Zn8SeTe7 in Pmm2; LDA (remark: doubtful: it includes the strain energy of another functional's geometry); formation energy -0.40 eV per atom
KTlBr2 in R-3m; N12; c13 12.34 GPa; c33 21.02 GPa; c44 11.14 GPa; Poisson's ratio (Voigt–Reuss–Hill average) 0.295; polycrystalline longitudinal sound velocity 2.349 km/s; transverse acoustic velocity vT in polycrystalline form 1.267 km/s
Ca2AuO2Cl in R-3m, -1% biaxial strain in the (0001) plane; HSE06 (remark: doubtful: the k-points may have missed a band edge, or a crossing of bands); calculated bandgap energy 4.02 eV
YSc2Si4 in Immm; HSE06 (remark: without LO-TO splitting); maximum zone-center phonon frequency (no LO-TO splitting) 466 cm^-1